With MACE-MPA-0 (machine-learned potential), we obtain for PtNi (R-3m) (remark: without LO-TO splitting) a highest zone-center phonon frequency of 241 cm-1.
With HSEsol, we obtain for MgCdSe2 (P-4m2) (-1.2% biaxial strain in the (001) plane) a computed band gap of 2.32 eV.
With SCAN+rVV10, we obtain for B19 TiPt (Pmma) (+1% biaxial strain in the (001) plane) a density of states within about 0.2 eV of the Fermi level of 0.804 states/eV per atom, a mean Fermi velocity of 3.690 10⁵ m/s, an energy relative to the unstrained cell of 4.118 meV/atom and a mean in-plane stress, positive in tension of 4.007 GPa.
With r²SCAN, we obtain for RbAgTe (P6̄m2, #187) a density of 5.103 g/cm³, a mean distance to the nearest neighbour of 3.118 Å, a lattice constant a of 4.799 Å, a lattice constant c of 5.237 Å and a mean distance from the Rb site to its 12 nearest neighbours of 3.812 Å.
With HSE06, we obtain for BaTa₂O₆ (C2/m, #12) a computed band gap of 5.60 eV. Measurements on BaTa2O6 (orthorhombic) find a band gap of 4.1 eV.
With HSE06, we obtain for Ca2PdAu (Fm-3m) (+1% biaxial strain in the (110) plane, other dimensions held) (remark: without LO-TO splitting) a highest zone-center phonon frequency of 205 cm-1.
With PBEsol, we obtain for ScAl2N3 (I-4m2) a lowest optical phonon at the zone centre (negative if imaginary) of 207.9 cm⁻¹, a mean electronic relative permittivity of 5.560, a mean lattice thermal conductivity at 300 K of 89.00 W/(m K), a lattice thermal conductivity across the c axis at 300 K of 110.5 W/(m K), a mean lattice thermal conductivity at 300 K with a single isotope of each element of 89.07 W/(m K) and a long-wavelength refractive index (mean over directions) of 2.358.
Calculations on Ac₂Lu₂Te₅S (Cm, #8) (under biaxial strain of -0.8% in the (010) plane) with PBEsol yield a lowest optical phonon at the zone centre (negative if imaginary) of 39.12 cm⁻¹.